Crystal & Space group & System & Method & Remark & Result \\
\hline
ceria (CeO2) & Fm-3m & interstitial B & r2SCAN with HSE06 band edges + a polaron self-interaction correction & a lower state may be missing; such peaks were too low in GaN & luminescence peak if a centre of charge +2 captures a hole radiatively 2.28 eV \\
MgAl2O4 spinel & Fd-3m & interstitial Si & r2SCAN with HSE06 band edges & a lower state may be missing; an unsure finite-size correction; such peaks were too low in GaN & luminescence peak if a centre of charge +2 captures a hole radiatively 1.23 eV \\
c-boron nitride & - & cerium substitutional on boron & r2SCAN with HSE06 band edges & not converged with the cell's size; such peaks were too low in GaN; not checked against measurements & luminescence peak if a centre of charge 0 captures a hole radiatively 3.52 eV \\
MgZnSe2 & P-4m2 & As on Mg's site, an ordered alloy & r2SCAN+rVV10 with HSE06 band edges & such peaks were too low in GaN & luminescence peak if a centre of charge 0 captures a hole radiatively 0.99 eV \\
B-niobium pentoxide & - & iridium substitutional on niobium & r2SCAN with HSE06 band edges & such peaks were too low in GaN & peak photon energy emitted if electron capture by the +1 charge state is radiative 1.53 eV \\
Cu2O & Pn-3m & Ti on Cu's site & r2SCAN with HSE06 band edges & such peaks were too low in GaN; this method missed its lab check on levels & luminescence peak if a centre of charge 0 captures a hole radiatively 0.63 eV \\
zinc-blende GaP & F-43m & interstitial B & r2SCAN with HSE06 band edges & a lower state may be missing; a charge may not be stable; such peaks were too low in GaN & luminescence peak if a centre of charge 0 captures a hole radiatively 0.63 eV \\
zinc-blende GeSi & - & tantalum substitutional on silicon & r2SCAN with HSE06 band edges & such peaks were too low in GaN & luminescence peak if a centre of charge -1 captures a hole radiatively 0.59 eV \\
rhombohedral lanthanum aluminate & - & gallium substitutional on lanthanum & r2SCAN with HSE06 band edges & such peaks were too low in GaN & luminescence peak if a centre of charge -2 captures a hole radiatively 1.55 eV \\
GaAl$_{3}$P$_{4}$ & P$\bar{4}$3m & chromium substitutional on gallium, ordered alloy & r2SCAN with HSE06 band edges & such peaks were too low in GaN; this method missed its lab check on levels & luminescence peak if a centre of charge -1 captures a hole radiatively 1.33 eV \\
Ga$_{3}$AlP$_{4}$ & P$\bar{4}$3m & iridium substitutional on gallium, ordered alloy & r2SCAN with HSE06 band edges & a lower state may be missing; such peaks were too low in GaN & peak photon energy emitted if electron capture by the +1 charge state is radiative 1.27 eV \\
α-molybdenum trioxide & Pnma & selenium substitutional on oxygen, Wyckoff position 4c, coordinated by 1 Mo at an average distance of 1.67 Å & r2SCAN+rVV10 with HSE06 band edges & not converged with the cell's size; an unsure finite-size correction; a lower state may be missing; such peaks were too low in GaN & peak photon energy emitted if electron capture by the +6 charge state is radiative 1.32 eV \\